r²SCAN gives tetragonal Y$_2$MoC$_2$ (space group P4$_2$/mnm) a 450 nm reflectance of 42 %, a 550 nm reflectance of 40 %, a 633 nm reflectance of 48 % and a 650 nm reflectance of 48 %.

r²SCAN gives rhombohedral SrNiSi$_2$ (space group R-3m) a 450 nm reflectance of 33 %, a 550 nm reflectance of 36 %, a 633 nm reflectance of 36 % and a 650 nm reflectance of 37 %.

r²SCAN gives tetragonal Hf$_2$Zr$_2$O (space group P4/mmm) a 450 nm reflectance of 59 %, a 550 nm reflectance of 61 %, a 633 nm reflectance of 58 % and a 650 nm reflectance of 57 %.

r²SCAN predicts that trigonal Y$_2$RuZn$_6$ (space group P-3m1) has a 450 nm reflectance of 60 %, a 550 nm reflectance of 60 %, a 633 nm reflectance of 59 % and a 650 nm reflectance of 59 %.

r²SCAN predicts that cubic PtRh$_5$Se$_8$ (space group F-43m) has a 450 nm reflectance of 45 %, a 550 nm reflectance of 48 %, a 633 nm reflectance of 48 % and a 650 nm reflectance of 47 %.

r²SCAN gives hexagonal Sc$_3$Pd$_3$Al$_2$ (space group P6$_3$/mcm) a 450 nm reflectance of 48 %, a 550 nm reflectance of 54 %, a 633 nm reflectance of 57 % and a 650 nm reflectance of 57 %.

r²SCAN predicts that Pt2TiSi (space group Cmcm) has a 450 nm reflectance of 54 %, a 550 nm reflectance of 56 %, a 633 nm reflectance of 55 % and a 650 nm reflectance of 55 %.

r²SCAN gives monoclinic Y$_4$AuO$_7$ (space group C2/m) a 450 nm reflectance of 16 %, a 550 nm reflectance of 12 %, a 633 nm reflectance of 10 % and a 650 nm reflectance of 10 %.